Calculated properties

crystal; symmetry; case; method; remark; result
HfCp(NMe2)3 adsorbed on hydroxylated monoclinic HfO2(-111), with 2.3 terminal OH, 2.3 bridging OH and 2.3 H2O per nm²; -; associative (non-dissociative) adsorption at 0.76 nm⁻²; HSE06-D3//r2SCAN+rVV10; not checked against measurements; adsorption energy (negative if bound) -1.24 eV
wurtzite Al₀.₆₇Sc₀.₃₃N doped with 16.7% B on the cation sites; -; (0001) film, equibiaxial strain -3%, one SQS realization (Al₂₄Sc₁₆B₈N₄₈), single polarization domain; r2SCAN+rVV10; not checked against measurements; "elastic constant C11 312 GPa; elastic constant C12 177 GPa; elastic constant C13 131 GPa; elastic constant C33 264 GPa; elastic constant C44 76 GPa"
bare NiSi(010), in the setting Pnma, whose b is the shortest axis; -; Cl atom (bonded to Al) of intact adsorbed AlCl3, coverage 0.89 per nm²; r2SCAN ΔSCF on r2SCAN+rVV10 geometries; "not checked against measurements; the thin slab distorts; the surface is metastable, as it has a lower form"; initial-state part of the Cl 2p3/2 shift (relative to Cl bonded to Al in gaseous AlCl3, after adding the adsorbate-free surface's work function) -0.98 eV
P at the (10-11)[1-210] symmetric tilt grain boundary in hcp Ru; -; one solute atom per 0.66 nm²; RPBE; only its sign in r2SCAN was checked against measurements; Rice-Wang change in the work of separation per solute atom (negative if embrittling) (solute left where the cleavage finds it) -1.16 eV
dissociative (e,2e) ionization of gas-phase BCl(OH)₂ to OH⁺ and neutral BCl(OH); -; -; r2SCAN-D4//ωB97X-D3(BJ); not checked against measurements; thermochemical threshold energy at 0 K 19.03 eV
H₂O* → OH* + H* on the Si/Ti-terminated C54-TiSi₂(131) surface (lattice parameters a < b < c); -; -; RPBE//rev-vdW-DF2; -; "activation barrier from the adsorbed reactant 0.54 eV; energy of the transition state relative to the gas-phase reactant -0.20 eV"
surface reaction CH₃C(C)CH_ads → CH₃CC_ads + CH_ads on Al₃Ti(110), Al termination; -; -; r2SCAN+rVV10//rev-vdW-DF2; not checked against measurements; reaction energy (each species adsorbed separately) 0.64 eV
Mo at the Σ11 (113)[1-10] symmetric tilt grain boundary in fcc Ir; -; substituting for Ir 2.3 Å from the boundary plane, one solute atom per 0.86 nm²; r²SCAN; this method missed its lab check; segregation energy from a substitutional site in bulk Ir (negative if bound) -0.04 eV
aqueous half-reaction [MoO(H2O)5]²⁺ + e⁻ ⇌ [Mo(OH)2(H2O)4]⁺; -; -; ωB97M-V/C-PCM//B3LYP-D4 with no outer waters and a literature proton hydration energy; the same calculation in ωB97M-V/SMD missed its lab check; standard reduction potential vs SHE 0.11 V
freestanding (001)-oriented monoclinic Hf₀.₅Zr₀.₅O₂ (P21/c) thin film with a thickness of 6 cation layers; -; layered Hf/Zr ordering, 1 adsorbed H₂O per face, 27 Å² surface cell; LDA on r2SCAN+rVV10 geometries; "not checked against measurements; sensitive to the arrangement of H"; magnitude of the difference between its faces' vacuum levels 0.09 eV
low quartz (SiO₂); -; interstitial H (Hᵢ); HSE; -; "distance from the H atom to its nearest neighbour, O (charge +1) 1.04 Å; distance from the H atom to its nearest neighbour, Si (charge -1) 1.52 Å"
bare Mo(110); -; "surface Mo atom (bonded to 10 Mo, and to Hf and I of the adsorbate; level with the adsorbate-free surface's top heavy atom; one of 4 alike) beside intact adsorbed HfI4, coverage 0.89 per nm²"; r2SCAN ΔSCF on r2SCAN+rVV10 geometries; "its lab check passed, but had no case like this; partly dissociated, with a bond stretched by over 18%"; "core-level Mo 3d5/2 binding energy (from the Fermi level, calibrated to one measured line) 227.65 eV; core-level Mo 3d5/2 binding-energy shift (relative to the substrate's own line) -0.25 eV; initial-state part of the Mo 3d5/2 shift (relative to the substrate's own line) -0.21 eV; final-state (screening) part of the Mo 3d5/2 shift (relative to the substrate's own line) -0.04 eV"
gas-phase DEA reaction CH₂I + e⁻ → CH₂⁻ + I; -; -; B2GP-PLYP-D3(BJ)//ωB97X-D3(BJ); not checked against measurements; thermochemical threshold energy at 0 K 2.18 eV
gaseous tris(ethylcyclopentadienyl)yttrium (Y(EtCp)3); -; "C atom (bonded to 2 H and 2 C; one of 3 alike), isolated-molecule calculation"; r2SCAN+rVV10; -; "shortest bond length C-H 1.09 Å; longest bond length C-H 1.10 Å; shortest bond length C-C 1.50 Å; longest bond length C-C 1.53 Å"
the gas-phase ion-pair formation e⁻ + RuI2(CO)4 → RuI(CO)4⁺ + I⁻ + e⁻; -; -; PBE0-D3(BJ)//ωB97X-D3(BJ); not checked against measurements; thermochemical threshold energy at 0 K 6.71 eV
amorphous indium gallium zinc oxide with an atomic ratio of In:Ga:Zn = 2:1:2; -; mean spectrum of 32 random O atoms, undefected, smeared by 1 eV, with the energy correction that puts the ZnO peak at its measured position; r2SCAN with half a core hole; "not checked against measurements; a learned potential made the glass"; "peak cross-section of the O K-edge absorption (1st of 2 peaks) 0.94 Mb; peak cross-section of the O K-edge absorption (2nd of 2 peaks) 0.94 Mb"
Cu; -; vacancy-mediated W diffusion on the Cu sublattice, path: the lowest for long-range travel; RPBE; -; migration barrier 1.16 eV
the reaction Me-amd* → CH3CNCH3* + CH3N* on Al/Sc-terminated Al3Sc(111); -; Me-amd: N,N'-dimethylacetamidinate; harmonic transition-state theory on rev-vdW-DF2; this method missed its lab check on barriers; "log10 of the forward rate constant in s⁻¹ (200 °C) 9.5; log10 of the forward rate constant in s⁻¹ (300 °C) 10.0; log10 of the forward rate constant in s⁻¹ (400 °C) 10.4; log10 of the backward rate constant in s⁻¹ (300 °C, per site at unit coverages) 1.3"
the 180° domain wall on (11-20) in wurtzite CdS; -; the armchair inversion boundary; r²SCAN; not checked against measurements; "wall energy 121.3 mJ/m²; barrier for the whole wall to move one step 94.1 mJ/m²; change in polarization across the wall 104.7 μC/cm²"
the gas-phase ligand exchange Ir(CH2CHCH2)(CO)3 + Al(CH3)3 → Ir(CH3)(CO)3 + Al(CH2CHCH2)(CH3)2; -; -; transition-state theory with Eckart tunneling on ωB97M-V//ωB97X-D3(BJ); "not checked against measurements; part of the path wasn't followed, so the barrier may be higher; a lower saddle may exist"; "log10 of the rate constant in cm³ molecule⁻¹ s⁻¹ (100 °C, high-pressure limit) -25.5; log10 of the rate constant in cm³ molecule⁻¹ s⁻¹ (200 °C, high-pressure limit) -23.4; log10 of the rate constant in cm³ molecule⁻¹ s⁻¹ (300 °C, high-pressure limit) -22.0; log10 of the rate constant in cm³ molecule⁻¹ s⁻¹ (400 °C, high-pressure limit) -21.0"
the gas-phase reaction Ti(OMe)4(AsH3) → Ti(OMe)4 + AsH3; -; -; CCSD(T)//PBE0-D3(BJ); "not checked against measurements; a ligand is only loosely held"; bond dissociation enthalpy at 298 K 12.5 kJ/mol
substitutional Mo on the Cu site in amorphous Cu₅₀Ta₅₀; -; mean of the per-site values; r²SCAN; a learned potential made the glass; "Bader charge of Mo -0.32 e; Bader volume of Mo 16.0 Å³; magnetic moment of Mo 0.0 μB; distance from Mo to its nearest atom 2.52 Å"
an extra Na atom in amorphous CaMgSi2O6; -; charge +1, Fermi level at mid-gap, mean over cells' lowest sites; DD-PBE0 on r2SCAN geometries; "not checked against measurements; a learned potential made the glass"; solution energy (against a free Na atom) -3.30 eV
wurtzite GaN; P63mc; Ni migration by the interstitial mechanism, path: the lowest for long-range travel within one plane, charge +2; r²SCAN; "a rival form or path lies close; the supercell may bias an open shell's anisotropy; not checked against measurements"; "migration barrier at a hydrostatic volume change of -1.5% 1.688 eV; migration barrier at a hydrostatic volume change of +1.5% 1.419 eV; migration barrier at +2% biaxial strain in the (001) plane 1.376 eV; migration barrier at -1% strain under uniaxial stress along [100] in the most favourable orientation 1.542 eV; migration barrier at +1% strain under uniaxial stress along [100] in the most favourable orientation 1.514 eV"